Simulation summary

c-CH2CH2CH2CH2CH2CH2CH2CH2/Rh(100) / optB88-vdW//rev-vdW-DF2 (remark: the same calculation in rev-vdW-DF2 missed its lab check on binding energies) / harmonic free energy of adsorption at 10 Pa (200 °C) 0.18 eV / harmonic free energy of adsorption at 10 Pa (300 °C) 0.43 eV / harmonic free energy of adsorption at 10 Pa (400 °C) 0.68 eV
Al(N(CH3)2)F2* on Al/Ru-terminated RuAl(110) / RPBE//rev-vdW-DF2 (remark: the same calculation in rev-vdW-DF2 missed its lab check on binding energies) / harmonic free energy of adsorption at 10 Pa (200 °C) 0.32 eV / harmonic free energy of adsorption at 10 Pa (300 °C) 0.60 eV / harmonic free energy of adsorption at 10 Pa (400 °C) 0.88 eV